CoB [Pnma], (100) facet, 12.7 Å slab; rVV10 (remark: doubtful: it includes the strain energy of another functional's geometry); surface energy σ 3.23 J/m^2
HfSiO<sub>4</sub> [Cmmm], (010) facet, 13.0 Å slab; PBEsol; valence band maximum below the vacuum level 7.25 eV